First-principles data

O_i near the a-Al<sub>2</sub>O<sub>3</sub>/a-In<sub>3</sub>GaZn<sub>2</sub>O<sub>8</sub> interface (2.8 Å into the amorphous In3GaZn2O8 from interface 1, bonded to 1 In + 1 O + 1 Zn at charge +2, bonded to 1 Al + 2 In + 1 Zn at charge -2) was studied in hybrid DFT (HSE06) (remark: one site in one model; the glass itself may hold the carrier; not converged with the cell's size; this method missed its lab check), where its transition level above valence band of amorphous Al2O3 (+1/0) equals 1.19 eV and its transition level below conduction band of amorphous Al2O3 (+1/0) equals 4.24 eV. W diffusion along the Σ7 (321)[-111] symmetric tilt grain boundary in fcc Rh was studied in RPBE (remark: the same calculation in r2SCAN missed its lab check), where its energy of the substitutional W above the most stable state of W there equals 0.00 eV and its energy of the pair of substitutional W and a vacancy on Rh sites above the most stable state of W there equals 0.91 eV. The magnesium–germanium complex (Mg<sub>C</sub>–Ge<sub>C</sub>) in cubic diamond (C) (net spin 1 μB at charge +1 and 0 μB at charge 0) was studied in r2SCAN + one-dimensional multiphonon theory with HSE06 coupling (remark: it has rearranged away from the named sites; from an extrapolated curve; other routes probably dominate; depends on where the coupling is taken; such values missed their lab check badly, and real capture can be far faster), where its direct multiphonon capture cross-section at 300 K (hole capture at charge 0) equals 4e-15 cm². B on O's site in α-Al2O3 (space group R-3c) (with the pure elements as reservoirs) was studied in rev-vdW-DF2 with HSE06 band edges (remark: not checked against measurements), where its most stable charge with Fermi level in mid gap equals 3 e. Within r2SCAN with HSE06 band edges, interstitial Mn in HfSiO4 (space group I41/amd) (remark: a lower state may be missing; less sure for a partly filled d or f shell; a charge may not be stable; the host's gap may be too narrow) is found to have a transition level above valence band (-2/-3) of 6.15 eV and a transition level below conduction band (-2/-3) of 1.09 eV. gaseous Mo(N(CH3)2)3(CH3) was studied in ωB97M-V//ωB97X-D3(BJ) (remark: a ground state's spin is unsure), where its ground-state spin multiplicity equals 1. Within RPBE//r2SCAN+rVV10, the etch step HBr(g) → Br (on 1 W) + H (on 1 O) (HBr splitting its H-Br bond, starting over W and O) on clean m-WO<sub>3</sub>(001) (1.08 nm² cell) (remark: not checked against measurements) is found to have an adsorption energy before reaction (negative if bound) of 0.15 eV and a reaction energy (from the separated reactants to the product) of 0.23 eV. Within hybrid DFT (HSE06), a Ga vacancy near the interface between Al<sub>2</sub>O<sub>3</sub> and In<sub>0.5</sub>Ga<sub>0.5</sub>As(110) (9.1 Å into the In0.5Ga0.5As from interface 2, the lower (110) face of In0.5Ga0.5As against Al2O3, at a site bonded to 4 As) (remark: one site in one model) is found to have a net spin moment (charge state -1) of 2 μB, a shortest distance across the vacancy, As-As (charge state -1) of 3.61 Å and a largest Hirshfeld spin of one atom, on As (charge state -1) of 0.54 μB.